Simulation summary

## ilmenite-type zinc metatitanate, temperature: 600
DFT-r2SCAN results
lattice thermal conductivity in its best direction at 600 K by the Boltzmann equation in r2SCAN: 3.50 W/(m K)
mean lattice thermal conductivity with one isotope of each element at 600 K by the Boltzmann equation in r2SCAN: 3.27 W/(m K)
share of the heat-carrying phonons' scattering that is by four-phonon collisions at 600 K by the Boltzmann equation in r2SCAN: 20.8 %
free path beyond which half of the heat is carried at 600 K by the Boltzmann equation in r2SCAN: 12.1 nm
lattice thermal conductivity along a at 600 K by the Boltzmann equation in r2SCAN: 3.50 W/(m K)
lattice thermal conductivity along b at 600 K by the Boltzmann equation in r2SCAN: 3.50 W/(m K)

## chalcopyrite BeSiAs₂, temperature: 600
DFT-r2SCAN results
lattice thermal conductivity in its best direction at 600 K by the Boltzmann equation in r2SCAN: 49.33 W/(m K)
mean lattice thermal conductivity with one isotope of each element at 600 K by the Boltzmann equation in r2SCAN: 49.02 W/(m K)
share of the heat-carrying phonons' scattering that is by four-phonon collisions at 600 K by the Boltzmann equation in r2SCAN: 22.12 %
free path beyond which half of the heat is carried at 600 K by the Boltzmann equation in r2SCAN: 186.2 nm
lattice thermal conductivity along a at 600 K by the Boltzmann equation in r2SCAN: 48.63 W/(m K)
lattice thermal conductivity along b at 600 K by the Boltzmann equation in r2SCAN: 48.63 W/(m K)

## zinc-blende GaP (F-43m), temperature: 600
DFT-r2SCAN results
lattice thermal conductivity in its best direction at 600 K by the Boltzmann equation in r2SCAN: 42.35 W/(m K)
mean lattice thermal conductivity with one isotope of each element at 600 K by the Boltzmann equation in r2SCAN: 44.12 W/(m K)
share of the heat-carrying phonons' scattering that is by four-phonon collisions at 600 K by the Boltzmann equation in r2SCAN: 27.3 %
free path beyond which half of the heat is carried at 600 K by the Boltzmann equation in r2SCAN: 272.8 nm
lattice thermal conductivity along a at 600 K by the Boltzmann equation in r2SCAN: 42.35 W/(m K)
lattice thermal conductivity along b at 600 K by the Boltzmann equation in r2SCAN: 42.35 W/(m K)